Formula; Symmetry; Theory; Remark; Result; expt.
monoclinic NiPS3 (nickel thiophosphate); C2/m; PBE+D3; "D3 may have made this false; in its own antiferromagnetic order"; net magnetic moment μ 0.00 Bohr magnetons per atom; -
monoclinic Ca3ZrSi2O9; P2_1/c; revPBE; -; static εr 13.8; static permittivity 10.6 (cuspidine, ceramic, microwave frequency)